DFT results

SnMoS4 (P-6m2); MACE-MPA-0+D3(BJ) (machine-learned potential); lowest optical phonon at the zone centre (negative if imaginary) 27.18 cm⁻¹
fluorite-type platinum dialuminide; PET-OMAD-S (machine-learned potential); lowest optical phonon at the zone centre (negative if imaginary) 239.5 cm⁻¹
alpha-lithium aluminate, +2% biaxial strain in the (0001) plane, other dimensions held; SevenNet-0 (machine-learned potential); lowest optical phonon at the zone centre (negative if imaginary) 201.1 cm⁻¹
tetragonal strontium titanate (No. 140), +2% uniaxial strain along [001], other dimensions held; PET-OMat-S (machine-learned potential); lowest optical phonon at the zone centre (negative if imaginary) -224.9 cm⁻¹
Ag2 Pb1 (No. 225); DFT (PBE); lowest optical phonon at the zone centre (negative if imaginary) 75.28 cm⁻¹
germanium monoxide (GeO) (No. 129); DFT (LDA); lowest optical phonon at the zone centre (negative if imaginary) 130.7 cm⁻¹
NaAlSi (P4/nmm), +0.75% biaxial strain in the (001) plane; DFT (PBEsol); lowest optical phonon at the zone centre (negative if imaginary) 107.2 cm⁻¹
As1 B2 N1 (No. 115), -1% biaxial strain in the (110) plane; DFT (PBEsol) (remark: doubtful: differences from other cells or methods may come from unequal k-meshes, smearings or other settings); lowest optical phonon at the zone centre (negative if imaginary) 293.2 cm⁻¹
IrCoSi2 (Pmn21); MACE-MPA-0 (machine-learned potential) (remark: doubtful: it relaxed to a cell whose proportions differ from the given one's by over 8%); lowest optical phonon at the zone centre (negative if imaginary) 92.92 cm⁻¹
N3 Sc2 Y1 (No. 164), +2% uniaxial strain along [0001]; PW91; lowest optical phonon at the zone centre (negative if imaginary) 135.8 cm⁻¹
Mo1 Se1 Te1, freestanding sheet, +1% biaxial strain in its plane; DFT (PBE); lowest optical phonon at the zone centre (negative if imaginary) 132.7 cm⁻¹
BCT-zinc oxide, +1% biaxial strain in the (001) plane; DFT (PBEsol); lowest optical phonon at the zone centre (negative if imaginary) 49.43 cm⁻¹
tetragonal PbTiO3 (P4mm), -2% biaxial strain in the (001) plane; DFT (r2SCAN); lowest optical phonon at the zone centre (negative if imaginary) 101.9 cm⁻¹; mean electronic relative permittivity 5.795; long-wavelength refractive index (mean over directions) 2.407; birefringence (extraordinary less ordinary index) -0.040 [measured: unstrained PbTiO3 (P4mm): electronic permittivity 6.25; unstrained PbTiO3 (tetragonal, P4mm): refractive index 2.75 (at 589 nm)]
carbon (C), freestanding sheet, +1% uniaxial strain in its plane, at right angles to a shortest lattice vector; DFT (r2SCAN); lowest optical phonon at the zone centre (negative if imaginary) 888.9 cm⁻¹
cuprous oxide (Cu2O) (No. 224), +1.5% uniaxial strain along [111]; rigid-ion Morse (force field); lowest optical phonon at the zone centre (negative if imaginary) -29.86 cm⁻¹
TiNbGe2Si2 (C2); PET-OMAD-S (machine-learned potential); lowest optical phonon at the zone centre (negative if imaginary) 140.1 cm⁻¹